Q: What does r2SCAN meta-GGA give for Gd-doped polar orthorhombic HfO₂ (Pca2₁) with Gd on 12.5% of cation sites and charge-compensating vacancies on 3.12% of O sites (biaxially strained (-2%) (111) film, one Hf₂₈Gd₄O₆₂ special quasi-random supercell, monodomain state, direction 1 the long axis and direction 3 the polar axis, with P measured from fluorite) (remark: not checked against measurements)?
A: The elastic stiffness coefficient c44 (Voigt notation) is 82 GPa, the elastic stiffness coefficient c55 (Voigt notation) is 74 GPa and the elastic stiffness coefficient c66 (Voigt notation) is 107 GPa.

Q: What does r2SCAN meta-GGA give for ZrO₂, polar orthorhombic Pca21 structure, O sublattice 1.56% vacant with no charge compensation (single-domain (001)-oriented film, +2% biaxial strain, Zr₃₂O₆₃ supercell, axis 1 along the long axis, axis 3 along the polarization referenced to fluorite) (remark: not checked against measurements)?
A: The elastic stiffness coefficient c44 (Voigt notation) is 80 GPa, the elastic stiffness coefficient c55 (Voigt notation) is 63 GPa and the elastic stiffness coefficient c66 (Voigt notation) is 96 GPa.

Task: estimate the r2SCAN+rVV10 result for polar orthorhombic (Pca21) HfO2 with uncompensated vacancies on 3.12% of the O sites ((111) film at +2% biaxial strain, Hf32O62 cell, single domain, axis 1 the long one and 3 along the polarization as counted from fluorite) (remark: not checked against measurements).
Answer: elastic stiffness coefficient c44 (Voigt notation) 91 GPa, elastic stiffness coefficient c55 (Voigt notation) 79 GPa and elastic stiffness coefficient c66 (Voigt notation) 124 GPa

Task: estimate the DFT (PBEsol) result for orthorhombic Pca2_1 Hf₀.₅Zr₀.₅O₂ with Al and Ge on 6.25% and 3.12% of the cation sites and compensating V_O on 1.56% of the O sites (unstressed, one Zr₁₅Hf₁₄Al₂GeO₆₃ special quasi-random structure, single-domain, long axis labelled 1, positive 3 along the polarization relative to the fluorite parent phase) (remark: not checked against measurements).
Answer: elastic stiffness coefficient c44 (Voigt notation) 67 GPa, elastic stiffness coefficient c55 (Voigt notation) 43 GPa and elastic stiffness coefficient c66 (Voigt notation) 91 GPa

Q: What does HSE06 hybrid DFT give for polar orthorhombic (Pca21) HfO₂ with Ta on 3.12% of the cation sites and N on 1.56% of the anion sites (unstressed, one Hf₃₁TaO₆₃N special quasi-random structure, single-domain, long axis labelled 1, positive 3 along the polarization relative to the fluorite parent phase) (remark: not checked against measurements)?
A: The elastic stiffness coefficient c44 (Voigt notation) is 100 GPa, the elastic stiffness coefficient c55 (Voigt notation) is 92 GPa and the elastic stiffness coefficient c66 (Voigt notation) is 135 GPa.

Task: estimate the r2SCAN meta-GGA result for Lu/Nb co-substituted Pca2₁ HfO₂ (Lu on 3.12% of cation sites, Nb on 3.12% of cation sites) (unstressed, one Hf₃₀LuNbO₆₄ special quasi-random structure, single-domain, long axis labelled 1, positive 3 along the polarization relative to the fluorite parent phase) (remark: not checked against measurements).
Answer: elastic stiffness coefficient c44 (Voigt notation) 95 GPa, elastic stiffness coefficient c55 (Voigt notation) 91 GPa and elastic stiffness coefficient c66 (Voigt notation) 134 GPa

Task: estimate the HSE06 hybrid DFT result for Sn-doped, O-deficient polar orthorhombic Pca2_1 HfO₂ with Sn on 6.25% of cation sites and uncompensated vacancies on 1.56% of O sites (unstressed, one Hf₃₀Sn₂O₆₃ special quasi-random structure, single-domain, long axis labelled 1, positive 3 along the polarization relative to the fluorite parent phase) (remark: not checked against measurements).
Answer: elastic stiffness coefficient c44 (Voigt notation) 92 GPa, elastic stiffness coefficient c55 (Voigt notation) 78 GPa and elastic stiffness coefficient c66 (Voigt notation) 121 GPa

Task: estimate the r2SCAN meta-GGA result for polar orthorhombic (Pca21) ZrO2 with Sc on 6.25% of the cation sites and compensating vacancies on 1.56% of the O sites ((111) film at 0% biaxial strain, one quasi-random Zr30Sc2O63 cell, single domain, axis 1 the long one and 3 along the polarization as counted from fluorite) (remark: not checked against measurements).
Answer: elastic stiffness coefficient c44 (Voigt notation) 79 GPa, elastic stiffness coefficient c55 (Voigt notation) 76 GPa and elastic stiffness coefficient c66 (Voigt notation) 110 GPa

Task: estimate the HSE06 hybrid DFT result for polar orthorhombic Hf₀.₅Zr₀.₅O₂ with Ce substituting for 9.38% of the cations (unstressed, one Zr₁₅Hf₁₄Ce₃O₆₄ special quasi-random structure, single-domain, long axis labelled 1, positive 3 along the polarization relative to the fluorite parent phase) (remark: not checked against measurements).
Answer: elastic stiffness coefficient c44 (Voigt notation) 88 GPa, elastic stiffness coefficient c55 (Voigt notation) 78 GPa and elastic stiffness coefficient c66 (Voigt notation) 117 GPa

Q: What does DFT (PBEsol) give for polar orthorhombic (Pca21) HfO2 with Ce on 6.25% of the cation sites ((001) film at -1% biaxial strain, one quasi-random Hf30Ce2O64 cell, single domain, axis 1 the long one and 3 along the polarization as counted from fluorite) (remark: not checked against measurements)?
A: The elastic stiffness coefficient c44 (Voigt notation) is 90 GPa, the elastic stiffness coefficient c55 (Voigt notation) is 92 GPa and the elastic stiffness coefficient c66 (Voigt notation) is 134 GPa.

Q: What does r2SCAN meta-GGA give for La-doped polar orthorhombic ZrO₂ (Pca2₁) with La on 6.25% of cation sites and charge-compensating vacancies on 1.56% of O sites (biaxially strained (+1%) (111) film, one Zr₃₀La₂O₆₃ special quasi-random supercell, monodomain state, direction 1 the long axis and direction 3 the polar axis, with P measured from fluorite) (remark: not checked against measurements)?
A: The elastic stiffness coefficient c44 (Voigt notation) is 76 GPa, the elastic stiffness coefficient c55 (Voigt notation) is 61 GPa and the elastic stiffness coefficient c66 (Voigt notation) is 93 GPa.

Q: What does r2SCAN meta-GGA give for Er-doped polar orthorhombic HfO₂ (Pca2₁) with Er on 6.25% of cation sites and charge-compensating vacancies on 1.56% of O sites (biaxially strained (0%) (111) film, one Hf₃₀Er₂O₆₃ special quasi-random supercell, monodomain state, direction 1 the long axis and direction 3 the polar axis, with P measured from fluorite) (remark: not checked against measurements)?
A: The elastic stiffness coefficient c44 (Voigt notation) is 90 GPa, the elastic stiffness coefficient c55 (Voigt notation) is 81 GPa and the elastic stiffness coefficient c66 (Voigt notation) is 121 GPa.

Task: estimate the DFT (PBEsol) result for Mg-doped polar orthorhombic ZrO₂ (Pca2₁) with Mg on 3.12% of cation sites and charge-compensating vacancies on 1.56% of O sites (biaxially strained (-3%) (111) film, one Zr₃₁MgO₆₃ special quasi-random supercell, monodomain state, direction 1 the long axis and direction 3 the polar axis, with P measured from fluorite) (remark: not checked against measurements).
Answer: elastic stiffness coefficient c44 (Voigt notation) 78 GPa, elastic stiffness coefficient c55 (Voigt notation) 83 GPa and elastic stiffness coefficient c66 (Voigt notation) 116 GPa

Q: What does r2SCAN+rVV10 give for orthorhombic Pca2_1 ZrO₂ with Al and Si on 6.25% and 3.12% of the cation sites and compensating V_O on 1.56% of the O sites (unstressed, one Zr₂₉Al₂SiO₆₃ special quasi-random structure, single-domain, long axis labelled 1, positive 3 along the polarization relative to the fluorite parent phase) (remark: not checked against measurements; the polar phase is strongly distorted)?
A: The elastic stiffness coefficient c44 (Voigt notation) is 71 GPa, the elastic stiffness coefficient c55 (Voigt notation) is 41 GPa and the elastic stiffness coefficient c66 (Voigt notation) is 73 GPa.

Q: What does DFT (PBEsol) give for orthorhombic Pca2_1 ZrO₂ with Al and Y on 3.12% and 3.12% of the cation sites and compensating V_O on 1.56% of the O sites (unstressed, one Zr₃₀AlYO₆₃ special quasi-random structure, single-domain, long axis labelled 1, positive 3 along the polarization relative to the fluorite parent phase) (remark: not checked against measurements)?
A: The elastic stiffness coefficient c44 (Voigt notation) is 73 GPa, the elastic stiffness coefficient c55 (Voigt notation) is 69 GPa and the elastic stiffness coefficient c66 (Voigt notation) is 104 GPa.

Task: estimate the HSE06 hybrid DFT result for polar orthorhombic Hf₀.₅Zr₀.₅O₂ with Sn substituting for 12.5% of the cations (unstressed, one Hf₁₄Zr₁₄Sn₄O₆₄ special quasi-random structure, single-domain, long axis labelled 1, positive 3 along the polarization relative to the fluorite parent phase) (remark: not checked against measurements).
Answer: elastic stiffness coefficient c44 (Voigt notation) 91 GPa, elastic stiffness coefficient c55 (Voigt notation) 62 GPa and elastic stiffness coefficient c66 (Voigt notation) 115 GPa

Task: estimate the r2SCAN+rVV10 result for Al-doped polar orthorhombic Hf₀.₅Zr₀.₅O₂ (Pca2₁) with Al on 6.25% of cation sites and charge-compensating vacancies on 1.56% of O sites (biaxially strained (-3%) (001) film, one Hf₁₅Zr₁₅Al₂O₆₃ special quasi-random supercell, monodomain state, direction 1 the long axis and direction 3 the polar axis, with P measured from fluorite) (remark: not checked against measurements).
Answer: elastic stiffness coefficient c44 (Voigt notation) 79 GPa, elastic stiffness coefficient c55 (Voigt notation) 85 GPa and elastic stiffness coefficient c66 (Voigt notation) 133 GPa

Q: What does r2SCAN meta-GGA give for Ca-doped polar orthorhombic HfO₂ (Pca2₁) with Ca on 3.12% of cation sites and charge-compensating vacancies on 1.56% of O sites (biaxially strained (+1%) (111) film, one Hf₃₁CaO₆₃ special quasi-random supercell, monodomain state, direction 1 the long axis and direction 3 the polar axis, with P measured from fluorite) (remark: not checked against measurements)?
A: The elastic stiffness coefficient c44 (Voigt notation) is 88 GPa, the elastic stiffness coefficient c55 (Voigt notation) is 76 GPa and the elastic stiffness coefficient c66 (Voigt notation) is 115 GPa.

Q: What does DFT-LDA give for Mg-doped polar orthorhombic HfO₂ (Pca2₁) with Mg on 3.12% of cation sites and charge-compensating vacancies on 1.56% of O sites (biaxially strained (+2%) (111) film, one Hf₃₁MgO₆₃ special quasi-random supercell, monodomain state, direction 1 the long axis and direction 3 the polar axis, with P measured from fluorite) (remark: not checked against measurements)?
A: The elastic stiffness coefficient c44 (Voigt notation) is 80 GPa, the elastic stiffness coefficient c55 (Voigt notation) is 73 GPa and the elastic stiffness coefficient c66 (Voigt notation) is 113 GPa.

Task: estimate the DFT-LDA result for polar orthorhombic ZrO₂ with Ge substituting for 6.25% of the cations (biaxially strained (0%) (001) film, one Zr₃₀Ge₂O₆₄ special quasi-random supercell, monodomain state, direction 1 the long axis and direction 3 the polar axis, with P measured from fluorite) (remark: not checked against measurements).
Answer: elastic stiffness coefficient c44 (Voigt notation) 80 GPa, elastic stiffness coefficient c55 (Voigt notation) 74 GPa and elastic stiffness coefficient c66 (Voigt notation) 112 GPa

Q: What does DFT-LDA give for Ga-doped polar orthorhombic Hf₀.₅Zr₀.₅O₂ (Pca2₁) with Ga on 6.25% of cation sites and charge-compensating vacancies on 1.56% of O sites (biaxially strained (+1%) (111) film, one Hf₁₅Zr₁₅Ga₂O₆₃ special quasi-random supercell, monodomain state, direction 1 the long axis and direction 3 the polar axis, with P measured from fluorite) (remark: not checked against measurements)?
A: The elastic stiffness coefficient c44 (Voigt notation) is 73 GPa, the elastic stiffness coefficient c55 (Voigt notation) is 70 GPa and the elastic stiffness coefficient c66 (Voigt notation) is 108 GPa.

Q: What does r2SCAN+rVV10 give for polar orthorhombic (Pca21) Hf0.25Zr0.75O2 with Ba on 6.25% of the cation sites and compensating vacancies on 3.12% of the O sites (stress-free, one quasi-random Zr23Hf7Ba2O62 cell, single domain, axis 1 the long one and 3 along the polarization as counted from fluorite) (remark: not checked against measurements)?
A: The elastic stiffness coefficient c44 (Voigt notation) is 84 GPa, the elastic stiffness coefficient c55 (Voigt notation) is 78 GPa and the elastic stiffness coefficient c66 (Voigt notation) is 102 GPa.

Q: What does DFT-LDA give for polar orthorhombic (Pca21) ZrO₂ with V on 12.5% of the cation sites and N on 6.25% of the anion sites (unstressed, one Zr₂₈V₄O₆₀N₄ special quasi-random structure, single-domain, long axis labelled 1, positive 3 along the polarization relative to the fluorite parent phase) (remark: not checked against measurements; a more distorted form of the stress-free polar phase is lower)?
A: The elastic stiffness coefficient c44 (Voigt notation) is 70 GPa, the elastic stiffness coefficient c55 (Voigt notation) is 35 GPa and the elastic stiffness coefficient c66 (Voigt notation) is 89 GPa.

Task: estimate the r2SCAN meta-GGA result for Y-doped polar orthorhombic HfO₂ (Pca2₁) with Y on 6.25% of cation sites and charge-compensating vacancies on 1.56% of O sites (biaxially strained (+1%) (111) film, one Hf₃₀Y₂O₆₃ special quasi-random supercell, monodomain state, direction 1 the long axis and direction 3 the polar axis, with P measured from fluorite) (remark: not checked against measurements).
Answer: elastic stiffness coefficient c44 (Voigt notation) 87 GPa, elastic stiffness coefficient c55 (Voigt notation) 70 GPa and elastic stiffness coefficient c66 (Voigt notation) 112 GPa